Calculated properties

We ran r2SCAN+D3(BJ) on monoclinic Sn₇GeAs₈Se₈ (P2) (at p = 1 GPa) and found that its longest distance from As to its first shell of neighbours is 2.648 Å and its change in volume is -4.168 %.

We ran HSE06 hybrid DFT on orthorhombic Ga₃Al₂AsSb₄ (Imm2) (uniaxial strain ε = -0.75% along [010]) and found that its longest distance from As to its first shell of neighbours is 2.531 Å and its mean transverse strain is 0.172 %.

When monoclinic GaAl₃As₂PSb (Pm) ((001) in-plane biaxial strain of +0.5%) is calculated with HSE06 hybrid DFT, the longest distance from As to its first shell of neighbours is 2.518 Å and the strain normal to the (001) plane is -0.242 %.

When orthorhombic InAlAsSb (Pmm2) is calculated with r2SCAN meta-GGA, the longest distance from As to its first shell of neighbours is 2.664 Å.